Relaxed structures from a DFT study of N on O's site near the interface of SiO2 on the polar faces of Al0.25Ga0.75N

They can include metastable forms and reference structures, such as a clean host or a free molecule. Learned potentials proposed many of the starting structures, and made any amorphous part.

A periodic cell (Al20Ga59H6N76O72Si33, charge -2, net moment 1 μB), relaxed in r2SCAN:
266
Lattice="11.4786 0 0 -0.4415 11.4701 0 0.8757 -0.6175 24.9292" pbc="T T T"
N 2.335 8.844 0.425
N 8.512 7.182 0.491
N 4.653 11.077 0.591
N 9.43 4.165 0.677
N 6.261 4.897 0.736
N 3.319 5.72 0.724
N 0.186 6.457 0.703
N 5.44 7.936 0.694
N 1.922 0.433 0.835
N 1.064 3.403 0.84
N 10.789 9.577 0.832
N 7.815 10.339 0.847
N 10.404 1.137 0.919
N 7.253 1.913 0.86
N 4.163 2.698 0.93
Ga 10.322 7.724 1.242
Ga 4.119 9.31 1.23
Ga 3.777 0.857 1.332
Ga 11.184 4.71 1.345
Ga 8.052 5.41 1.263
Ga 1.95 7.045 1.275
Ga 7.242 8.525 1.321
Al 1.094 10.076 1.267
Ga 6.821 0.097 1.369
Ga 9.044 2.401 1.409
Ga 2.818 3.977 1.436
Al 5.044 6.177 1.389
Al 9.519 10.862 1.445
Al 0.629 1.663 1.45
Ga 5.934 3.178 1.503
N 8.066 5.462 3.244
N 10.312 7.733 3.211
N 4.146 9.242 3.22
N 1.145 9.996 3.181
N 6.81 0.103 3.307
N 3.764 0.869 3.287
N 0.668 1.658 3.309
N 9.01 2.421 3.344
N 11.21 4.705 3.28
N 5.042 6.232 3.284
N 2.013 7.028 3.252
N 7.193 8.498 3.262
N 9.484 10.806 3.309
N 5.941 3.221 3.409
N 2.848 4.013 3.36
Ga 1.987 0.337 3.892
Ga 10.366 1.139 3.935
Ga 9.433 4.228 3.935
Al 6.351 4.991 3.943
Al 3.299 5.764 3.935
Ga 0.209 6.495 3.894
Ga 8.552 7.237 3.909
Al 5.458 8.003 3.891
Al 2.424 8.775 3.895
Ga 10.829 9.514 3.874
Ga 7.699 10.288 3.935
Ga 4.608 11.033 3.945
Ga 7.243 1.891 3.982
Ga 4.156 2.668 3.972
Ga 1.071 3.45 3.959
N 1.981 0.347 5.82
N 6.36 4.995 5.83
N 3.279 5.778 5.83
N 5.456 8.048 5.794
N 2.461 8.754 5.803
N 10.83 9.523 5.808
N 10.364 1.133 5.854
N 7.227 1.86 5.906
N 4.149 2.666 5.896
N 1.042 3.467 5.878
N 9.495 4.24 5.87
N 0.247 6.467 5.853
N 8.569 7.263 5.852
N 7.666 10.327 5.878
N 4.638 11.022 5.894
Al 6.802 0.104 6.508
Ga 3.735 0.853 6.52
Ga 0.67 1.641 6.479
Ga 9.024 2.422 6.455
Ga 5.927 3.208 6.523
Ga 2.825 3.983 6.504
Al 11.239 4.72 6.484
Ga 8.12 5.477 6.534
Al 1.986 7.017 6.472
Ga 10.362 7.751 6.475
Ga 7.216 8.522 6.526
Al 4.181 9.271 6.508
Ga 1.121 10.031 6.491
Ga 9.486 10.795 6.452
Ga 5.052 6.278 6.56
N 6.804 0.127 8.388
N 3.699 0.897 8.447
N 0.704 1.601 8.397
N 9.023 2.422 8.357
N 2.858 3.947 8.428
N 11.249 4.694 8.363
N 2.003 7.011 8.357
N 10.35 7.762 8.402
N 4.235 9.255 8.405
N 1.141 10.081 8.422
N 9.507 10.786 8.373
N 5.895 3.25 8.465
N 8.078 5.451 8.471
N 5.11 6.293 8.546
N 7.192 8.496 8.479
Ga 10.367 1.143 8.94
Ga 7.255 1.932 9.015
Al 4.142 2.672 9.008
Ga 9.477 4.192 9.036
Ga 0.223 6.49 9.008
Ga 7.718 10.304 8.993
Al 1.979 0.356 9.09
Ga 1.085 3.393 9.088
Ga 3.313 5.727 9.106
Ga 8.588 7.245 9.098
Ga 2.472 8.799 9.124
Ga 10.86 9.53 9.072
Ga 4.578 11.059 9.116
Al 6.356 4.983 9.169
Al 5.473 8.072 9.257
N 10.324 1.181 10.828
N 4.107 2.713 10.825
N 9.5 4.128 10.942
N 0.275 6.496 10.927
N 7.794 10.317 10.909
N 1.891 0.333 10.958
N 7.324 1.967 10.955
N 1.034 3.293 11.035
N 8.652 7.206 11.014
N 2.478 8.748 11.037
N 10.858 9.537 11.024
N 4.616 11.126 11.03
N 6.358 4.973 11.117
N 3.267 5.759 11.071
N 5.516 8.152 11.253
Ga 6.875 0.182 11.446
Al 1.983 7.042 11.368
Ga 9.557 10.856 11.359
Al 9.064 2.4 11.55
Ga 11.275 4.692 11.547
Al 0.561 1.488 11.605
Ga 5.846 3.113 11.565
Ga 3.715 0.973 11.743
Ga 2.815 3.89 11.682
Ga 8.208 5.413 11.665
Ga 7.397 8.512 11.672
Ga 1.199 10.015 11.717
Ga 10.417 7.745 11.751
Ga 5.026 6.3 11.853
Al 4.653 9.705 12.316
O 5.337 2.042 13.018
O 6.232 10.709 13.035
O 11.471 0.763 13.141
O 9.183 2.074 13.249
H 2.83 3.855 13.204
O 11.377 5.082 13.315
H 10.505 7.79 13.269
O 8.67 5.191 13.4
O 7.747 8.669 13.478
O 1.38 9.495 13.474
O 4.907 6.124 13.689
Si 10.102 0.982 13.997
O 8.763 11.045 14.003
Si 7.391 10.116 14.061
Si 10.058 5.195 14.211
N 4.023 9.902 14.186
Si 2.523 9.132 14.541
Si 5.185 2.22 14.607
O 2.87 7.521 14.556
O 6.278 3.412 14.852
Si 3.935 6.351 14.954
O 3.688 2.6 15.125
O 2.925 5.104 15.243
O 10.036 6.507 15.202
O 5.542 0.827 15.33
O 10.12 3.978 15.274
O 6.54 10.138 15.44
Si 4.972 10.67 15.435
O 10.524 1.413 15.502
O 1.092 3.11 15.725
Si 2.637 3.624 15.805
O 7.619 5.623 15.878
Si 10.99 2.88 16.036
O 1.944 9.43 16.041
Si 7.005 4.114 16.091
Si 8.846 6.657 16.259
O 4.811 6.6 16.37
O 8.538 8.254 16.458
O 10.859 9.587 16.573
O 8.043 3.052 16.717
O 4.42 10.43 16.98
O 5.818 4.299 17.183
Si 0.863 9.309 17.204
Si 9.397 9.387 17.244
O 2.921 3.688 17.382
O 8.537 10.753 17.44
O 10.504 2.962 17.61
Si 5.412 5.783 17.674
O 9.312 6.178 17.743
O 0.899 7.842 17.945
Si 8.929 2.934 18.064
O 1.213 10.461 18.316
O 6.757 6.291 18.508
Si 4.638 10.908 18.518
O 6.656 -0.279 18.716
Si 8.233 -0.035 18.732
Si 2.999 4.523 18.738
O 4.305 0.848 18.848
O 8.588 1.537 18.793
O 4.233 5.581 18.761
O 9.768 8.942 18.768
Si 8.271 5.762 18.911
O 1.667 5.427 18.964
O 8.451 4.144 19.06
Si 1.249 6.966 19.27
O 4.163 9.732 19.576
Si 1.49 -0.461 19.833
O 3.237 3.331 19.798
Si 3.521 1.747 19.97
O 2.512 7.676 19.989
O 2.047 1.041 20.06
Si 9.738 9.855 20.112
O 8.383 10.726 20.081
O 10.964 10.908 20.237
O 8.764 6.462 20.283
O 11.448 6.857 20.279
Si 3.124 9.031 20.623
O 1.895 10.069 20.839
Si 10.045 7.123 21.023
O 9.827 8.718 21.245
O 4.449 1.778 21.296
O 5.812 -0.318 22.074
O 3.632 8.619 22.127
Si 5.29 1.133 22.496
O 10.045 6.476 22.539
O 5.349 4.163 23.243
O 1.573 7.333 23.236
O 6.127 8.641 23.179
O 6.486 1.931 23.259
O 11.479 4.322 23.269
O 2.764 4.706 23.349
O 10.249 1.928 23.368
O 8.792 4.09 23.374
O 7.395 6.254 23.406
O 1.569 0.869 23.473
O 4.689 6.603 23.533
Si 2.75 8.382 23.498
Ga 6.045 10.383 23.545
O 8.234 -0.556 23.557
O 4.143 0.73 23.65
O 8.718 8.337 23.595
O 2.107 9.883 23.639
O 10.362 10.342 23.597
Ga 7.03 3.697 23.712
Ga 1.209 5.595 23.683
Si 8.947 6.752 23.693
Si 10.231 3.472 23.792
Ga 11.309 0.587 23.873
Si 4.216 5.071 23.859
Si 6.153 7.239 23.853
Si 2.769 -0.03 24.004
Si 8.89 9.865 24.007
H 1.975 2.784 24.744
H 11.604 9.044 24.74
H 8.096 1.259 24.764
H 5.103 2.108 24.843

A periodic cell (Al20Ga59H6N76O72Si33, net moment 1 μB), relaxed in r2SCAN:
266
Lattice="11.4786 0 0 -0.4415 11.4701 0 0.8757 -0.6175 24.9292" pbc="T T T"
N 2.325 8.908 0.428
N 8.516 7.247 0.529
N 4.655 11.135 0.6
N 9.427 4.224 0.697
N 6.261 4.958 0.74
N 3.314 5.786 0.739
N 0.179 6.516 0.721
N 5.448 7.998 0.705
N 1.927 0.485 0.841
N 10.406 1.194 0.939
N 7.253 1.974 0.868
N 4.162 2.761 0.938
N 1.063 3.466 0.856
N 10.795 9.641 0.852
N 7.822 10.395 0.858
Ga 4.117 9.368 1.219
Ga 3.781 0.919 1.33
Ga 8.049 5.468 1.268
Ga 1.943 7.109 1.272
Ga 10.324 7.788 1.256
Ga 7.243 8.587 1.333
Al 1.096 10.137 1.285
Ga 6.826 0.156 1.361
Ga 9.045 2.46 1.413
Ga 2.816 4.043 1.439
Ga 11.18 4.769 1.353
Al 5.044 6.24 1.389
Al 0.632 1.724 1.454
Ga 5.933 3.243 1.501
Al 9.523 10.922 1.46
N 10.314 7.809 3.236
N 4.142 9.312 3.232
N 1.143 10.072 3.207
N 6.811 0.174 3.312
N 3.763 0.944 3.301
N 0.67 1.731 3.324
N 11.207 4.778 3.297
N 8.067 5.533 3.258
N 5.039 6.304 3.292
N 2.008 7.105 3.264
N 7.192 8.57 3.28
N 9.486 10.876 3.332
N 9.011 2.493 3.359
N 5.939 3.293 3.416
N 2.844 4.087 3.373
Ga 1.987 0.414 3.894
Ga 10.365 1.214 3.933
Ga 9.433 4.302 3.939
Al 6.351 5.065 3.937
Al 3.294 5.842 3.927
Ga 0.208 6.569 3.896
Ga 8.553 7.308 3.91
Al 5.456 8.074 3.887
Al 2.421 8.849 3.899
Ga 10.829 9.586 3.888
Ga 7.696 10.36 3.93
Ga 4.61 11.105 3.932
Ga 7.243 1.963 3.972
Ga 4.154 2.748 3.967
Ga 1.068 3.528 3.962
N 1.981 0.436 5.843
N 6.359 5.077 5.834
N 3.267 5.87 5.833
N 5.453 8.124 5.804
N 2.451 8.844 5.83
N 10.83 9.606 5.844
N 10.362 1.218 5.869
N 7.227 1.941 5.907
N 4.146 2.762 5.91
N 1.035 3.557 5.895
N 9.493 4.326 5.889
N 0.245 6.552 5.87
N 8.57 7.343 5.864
N 7.662 10.407 5.886
N 4.639 11.107 5.902
Ga 9.018 2.511 6.448
Ga 9.473 10.883 6.439
Al 6.806 0.19 6.493
Ga 3.746 0.947 6.492
Ga 0.664 1.736 6.468
Ga 5.938 3.292 6.502
Ga 2.814 4.085 6.496
Al 11.234 4.815 6.499
Ga 8.117 5.561 6.533
Ga 5.039 6.346 6.541
Al 1.975 7.101 6.474
Ga 10.358 7.821 6.479
Ga 7.22 8.6 6.511
Al 4.183 9.354 6.486
Ga 1.118 10.126 6.494
N 6.807 0.22 8.391
N 3.725 1.008 8.448
N 0.702 1.707 8.406
N 9.012 2.513 8.363
N 2.843 4.074 8.434
N 11.244 4.812 8.394
N 1.989 7.12 8.38
N 10.341 7.839 8.424
N 4.236 9.341 8.406
N 9.481 10.885 8.377
N 5.91 3.34 8.456
N 8.071 5.543 8.485
N 5.086 6.355 8.537
N 7.193 8.58 8.481
N 1.136 10.202 8.485
Ga 10.356 1.244 8.917
Al 4.151 2.817 8.938
Al 2.005 0.514 9.036
Ga 7.255 2.024 9.03
Ga 9.469 4.281 9.04
Ga 10.805 9.615 9.007
Ga 7.698 10.389 8.995
Ga 1.074 3.511 9.08
Ga 0.229 6.6 9.081
Ga 8.577 7.324 9.114
Ga 2.472 8.871 9.064
Ga 4.61 11.153 9.052
Al 6.351 5.067 9.153
Ga 3.282 5.851 9.163
Al 5.481 8.106 9.178
N 10.334 1.275 10.806
N 4.109 2.877 10.764
N 9.488 4.204 10.95
N 7.755 10.401 10.927
N 2.019 0.549 11.004
N 7.298 2.034 10.99
N 1.022 3.405 11.036
N 0.283 6.649 11.008
N 10.829 9.646 10.99
N 4.606 11.158 11.036
N 6.343 5.041 11.12
N 3.215 5.913 11.136
N 8.605 7.303 11.052
N 2.502 8.934 11.06
N 5.442 8.163 11.161
Ga 1.122 10.202 11.326
Ga 9.521 10.971 11.357
Ga 3.858 1.142 11.489
Ga 5.846 3.196 11.546
Ga 6.868 0.237 11.55
Al 0.538 1.622 11.598
Al 9.063 2.47 11.584
Ga 11.254 4.809 11.55
Ga 2.78 4.043 11.677
Ga 8.194 5.482 11.68
Ga 7.311 8.612 11.66
Al 1.947 7.202 11.757
Ga 10.373 7.83 11.793
Al 4.197 9.471 11.789
Ga 5.009 6.31 11.878
O 5.03 1.991 12.947
O 11.529 0.654 13.048
O 9.295 2.005 13.247
H 2.845 3.871 13.186
O 6.915 -0.081 13.306
O 11.316 5.073 13.334
H 10.419 8.01 13.312
O 8.606 5.115 13.402
O 1.992 7.81 13.421
O 7.514 8.879 13.436
O 5.018 6.124 13.731
Si 10.211 0.915 14.012
N 3.905 9.752 14.087
Si 7.381 10.331 14.102
Si 9.992 5.103 14.229
O 8.912 10.98 14.174
Si 5.008 2.113 14.574
Si 2.648 8.574 14.664
O 6.226 3.13 14.942
O 3.545 2.624 15.008
O 3.024 5.185 15.242
Si 4.315 6.188 15.18
O 9.953 6.388 15.238
O 5.118 0.668 15.26
O 10.069 3.856 15.26
O 3.717 7.678 15.447
O 6.439 10.131 15.443
O 10.772 1.366 15.451
Si 4.88 10.564 15.477
O 1.091 3.306 15.746
O 1.636 9.198 15.748
Si 2.648 3.71 15.794
Si 11.043 2.856 16.035
O 7.687 5.213 15.993
Si 7.065 3.71 16.211
Si 8.806 6.364 16.36
O 5.209 6.041 16.536
O 10.698 9.284 16.537
O 8.355 7.927 16.553
O 8.158 2.636 16.708
O 4.308 10.269 16.979
Si 0.735 9.111 17.106
O 3.099 3.647 17.32
Si 9.257 9.082 17.256
O 8.427 10.464 17.424
O 6.025 3.805 17.457
O 10.598 2.801 17.607
O 9.406 5.915 17.801
Si 5.619 5.302 17.931
O 0.93 7.707 17.923
Si 9.043 2.627 18.082
O 1.14 10.326 18.126
Si 4.579 10.803 18.515
O 6.598 -0.366 18.647
Si 8.193 -0.28 18.729
O 6.915 5.904 18.728
O 4.249 0.743 18.794
O 8.742 1.232 18.817
Si 3.021 4.349 18.755
O 9.679 8.654 18.764
O 4.371 5.237 18.95
O 1.721 5.307 18.856
Si 8.46 5.439 19.028
O 8.599 3.821 19.095
Si 1.332 6.829 19.244
O 4.114 9.666 19.593
O 2.981 3.096 19.746
Si 0.96 10.772 19.696
O 2.668 7.459 19.907
Si 3.434 1.563 19.954
O 10.86 10.73 20.044
O 2.026 0.744 20.062
Si 9.676 9.626 20.067
O 8.27 10.418 20.069
O 11.598 6.737 20.336
O 8.988 6.133 20.382
Si 3.088 8.869 20.58
O 1.704 9.712 20.659
Si 10.186 6.964 21.085
O 4.402 1.715 21.242
O 9.881 8.549 21.234
O 5.796 -0.301 22.082
O 3.587 8.579 22.106
Si 5.28 1.161 22.472
O 10.148 6.466 22.656
O 6.487 1.979 23.195
O 6.142 8.691 23.181
O 5.335 4.191 23.272
O 11.519 4.304 23.299
O 1.517 7.404 23.281
O 10.22 1.955 23.409
O 8.796 4.127 23.386
O 2.761 4.798 23.355
O 7.432 6.31 23.42
O 1.573 0.941 23.5
O 4.723 6.647 23.545
Si 2.717 8.436 23.496
Ga 6.058 10.431 23.548
O 8.244 -0.506 23.573
O 8.758 8.387 23.592
O 2.14 9.964 23.587
O 10.378 10.391 23.6
O 4.149 0.807 23.659
Ga 7.03 3.733 23.695
Ga 1.186 5.647 23.693
Si 8.982 6.805 23.726
Si 10.231 3.506 23.808
Ga 11.315 0.636 23.885
Si 4.218 5.131 23.868
Si 6.18 7.29 23.857
Si 2.779 0.039 24.008
Si 8.906 9.916 24.012
H 8.109 1.321 24.771
H 5.086 2.171 24.849
H 1.965 2.848 24.759
H 11.607 9.104 24.759

A periodic cell (Al20Ga59H6N76O72Si33, charge +2, net moment 1 μB), relaxed in HSE06:
266
Lattice="11.4786 0 0 -0.4415 11.4701 0 0.8757 -0.6175 24.9292" pbc="T T T"
N 8.508 7.19 0.544
N 2.32 8.848 0.477
N 4.643 11.08 0.605
N 9.421 4.172 0.701
N 3.311 5.732 0.738
N 0.176 6.461 0.731
N 5.439 7.954 0.711
N 6.254 4.909 0.751
N 1.923 0.449 0.88
N 10.396 1.148 0.949
N 7.242 1.925 0.877
N 4.152 2.706 0.945
N 1.054 3.416 0.862
N 10.779 9.583 0.871
N 7.806 10.347 0.891
Ga 10.317 7.732 1.249
Ga 4.114 9.318 1.224
Ga 3.776 0.867 1.329
Ga 11.171 4.716 1.345
Ga 8.042 5.413 1.26
Ga 1.939 7.045 1.276
Ga 7.234 8.535 1.325
Al 1.078 10.095 1.28
Ga 6.812 0.109 1.357
Ga 9.033 2.41 1.405
Ga 2.811 3.989 1.426
Al 5.038 6.191 1.379
Al 0.618 1.679 1.457
Ga 5.924 3.191 1.493
Al 9.514 10.876 1.455
N 10.304 7.75 3.234
N 4.133 9.258 3.237
N 1.131 10.017 3.211
N 6.797 0.121 3.315
N 3.755 0.887 3.307
N 0.656 1.676 3.329
N 11.195 4.722 3.295
N 8.059 5.475 3.251
N 5.031 6.249 3.287
N 1.999 7.045 3.268
N 7.183 8.513 3.276
N 9.475 10.823 3.331
N 8.998 2.437 3.355
N 5.931 3.235 3.412
N 2.836 4.029 3.367
Ga 1.976 0.359 3.869
Ga 10.349 1.16 3.911
Ga 4.149 2.693 3.94
Ga 1.058 3.473 3.933
Ga 9.418 4.242 3.915
Al 6.344 5.006 3.909
Al 3.287 5.784 3.904
Ga 0.198 6.51 3.869
Ga 8.538 7.248 3.882
Al 5.448 8.017 3.863
Al 2.411 8.79 3.877
Ga 10.815 9.53 3.857
Ga 7.684 10.304 3.9
Ga 4.601 11.048 3.914
Ga 7.234 1.909 3.955
N 1.967 0.376 5.835
N 6.354 5.011 5.811
N 3.261 5.803 5.819
N 8.553 7.278 5.843
N 5.446 8.063 5.786
N 2.437 8.779 5.823
N 10.81 9.55 5.823
N 10.345 1.158 5.856
N 7.219 1.885 5.901
N 4.144 2.698 5.893
N 1.027 3.492 5.872
N 9.475 4.259 5.871
N 0.231 6.49 5.856
N 7.651 10.347 5.868
N 4.628 11.046 5.897
Ga 3.733 0.89 6.443
Ga 0.642 1.677 6.426
Ga 9.01 2.448 6.425
Ga 2.808 4.01 6.437
Al 11.216 4.742 6.44
Al 1.963 7.029 6.425
Ga 10.337 7.765 6.419
Al 4.175 9.289 6.434
Ga 1.095 10.063 6.434
Ga 9.456 10.827 6.403
Al 6.802 0.132 6.451
Ga 5.929 3.233 6.468
Ga 8.107 5.497 6.495
Ga 5.043 6.28 6.478
Ga 7.214 8.543 6.463
N 11.22 4.725 8.336
N 6.803 0.162 8.362
N 3.709 0.942 8.422
N 0.674 1.647 8.377
N 9.007 2.444 8.355
N 5.903 3.282 8.442
N 2.842 3.987 8.385
N 1.979 7.033 8.364
N 10.315 7.785 8.37
N 7.189 8.523 8.446
N 4.22 9.271 8.378
N 9.457 10.825 8.357
N 8.062 5.477 8.461
N 5.099 6.284 8.482
N 1.107 10.124 8.451
Al 1.972 0.442 8.941
Ga 10.342 1.169 8.902
Al 4.151 2.748 8.897
Ga 0.166 6.51 8.94
Ga 2.446 8.81 8.939
Ga 7.681 10.327 8.949
Ga 4.606 11.094 8.944
Ga 7.246 1.97 8.98
Ga 1.068 3.456 9.007
Ga 9.453 4.217 9
Ga 3.323 5.742 9.034
Ga 10.767 9.552 8.958
Al 6.351 5.006 9.131
Ga 8.564 7.257 9.056
Al 5.487 8.028 9.099
N 4.116 2.786 10.748
N 10.336 1.186 10.815
N 1.986 0.454 10.902
N 9.475 4.152 10.922
N 0.22 6.556 10.873
N 7.703 10.352 10.914
N 7.292 1.967 10.958
N 1.034 3.381 10.964
N 3.256 5.805 11.027
N 8.607 7.25 10.999
N 2.446 8.81 11.046
N 10.789 9.591 10.955
N 4.587 11.096 10.96
N 6.332 4.997 11.133
N 5.452 8.094 11.076
Al 1.931 7.029 11.227
Ga 1.083 10.125 11.233
Ga 3.783 1.033 11.282
Ga 6.82 0.188 11.423
Ga 9.473 10.897 11.37
Al 0.573 1.622 11.493
Al 9.063 2.42 11.518
Ga 5.852 3.146 11.544
Ga 11.235 4.735 11.521
Ga 2.784 3.962 11.63
Ga 7.304 8.534 11.569
Al 4.182 9.374 11.598
Ga 8.2 5.438 11.667
Ga 10.37 7.766 11.724
Ga 4.995 6.287 11.863
O 5.194 2.104 13.02
O 11.756 0.993 13.094
O 9.295 2.076 13.206
H 2.882 3.883 13.152
H 10.569 7.941 13.239
O 6.901 -0.238 13.303
O 11.367 5.169 13.269
O 8.687 5.265 13.394
O 7.67 8.819 13.361
O 3.873 9.629 13.421
O 4.82 6.445 13.709
O 9.162 11.028 13.674
Si 10.363 1.101 13.896
Si 7.749 10.254 13.981
Si 10.072 5.22 14.216
Si 5.153 2.463 14.597
N 4.214 10.143 14.564
Si 6.101 -0.278 14.779
O 6.294 3.573 14.859
O 3.671 2.798 15.088
O 10.157 3.947 15.209
O 2.977 5.334 15.241
Si 4.21 6.411 15.209
O 10.084 6.494 15.243
O 5.601 1.081 15.385
O 10.701 1.42 15.427
O 6.946 10.429 15.407
O 3.611 7.878 15.603
O 1.137 3.295 15.722
Si 2.654 3.844 15.817
Si 11.065 2.91 16.016
O 7.784 5.474 16.008
Si 3.426 9.382 16.048
Si 7.133 3.994 16.189
O 1.862 9.636 16.179
Si 8.953 6.561 16.382
O 5.206 6.217 16.486
O 8.17 2.849 16.642
O 8.547 8.137 16.564
O 10.826 9.497 16.611
O 4.275 10.135 17.189
Si 9.39 9.286 17.346
O 3.04 3.841 17.351
O 6.06 4.019 17.407
Si 0.776 9.348 17.368
O 8.518 10.633 17.495
O 10.588 2.866 17.572
O 9.482 6.109 17.841
Si 5.634 5.502 17.896
Si 9.02 2.772 18.038
O 0.998 7.884 18.052
O 1.046 10.519 18.446
O 6.617 -0.342 18.647
O 6.941 6.102 18.669
Si 4.604 10.806 18.692
Si 8.207 -0.143 18.77
O 8.641 1.405 18.786
Si 3.061 4.503 18.804
O 4.232 0.724 18.924
O 4.393 5.431 18.915
O 9.841 8.911 18.852
O 8.601 3.987 19.027
O 1.76 5.446 18.993
Si 8.469 5.602 19.007
Si 1.334 6.962 19.369
O 3.151 3.219 19.75
O 4.218 9.68 19.785
Si 3.48 1.673 20.05
Si 0.968 10.973 20.006
O 2.624 7.612 20.079
O 8.31 10.602 20.118
O 2.023 0.97 20.245
Si 9.701 9.791 20.218
O 8.948 6.251 20.389
O 11.553 6.866 20.387
O 10.892 10.868 20.433
Si 3.129 8.977 20.768
O 1.844 9.953 20.89
Si 10.136 7.053 21.13
O 4.456 1.792 21.323
O 9.781 8.623 21.307
O 5.842 -0.283 22.083
O 3.625 8.637 22.271
Si 5.292 1.145 22.531
O 10.123 6.474 22.663
O 5.357 4.195 23.244
O 6.155 8.642 23.177
O 6.461 1.954 23.31
O 11.502 4.28 23.303
O 1.548 7.336 23.304
O 10.22 1.919 23.413
O 8.799 4.107 23.406
O 2.771 4.73 23.362
O 7.415 6.257 23.437
O 1.564 0.882 23.53
Ga 6.053 10.378 23.538
O 8.236 -0.556 23.61
O 4.702 6.621 23.571
Si 2.706 8.385 23.602
O 4.141 0.693 23.665
Ga 7.032 3.723 23.709
Ga 1.202 5.584 23.699
Si 8.96 6.751 23.748
O 8.719 8.332 23.658
O 2.047 9.881 23.732
O 10.361 10.336 23.658
Si 10.229 3.468 23.81
Ga 11.299 0.588 23.889
Si 4.222 5.091 23.863
Si 6.17 7.248 23.861
Si 2.756 -0.027 24.046
Si 8.888 9.863 24.052
H 8.089 1.273 24.782
H 1.954 2.784 24.767
H 11.593 9.064 24.781
H 5.105 2.114 24.858
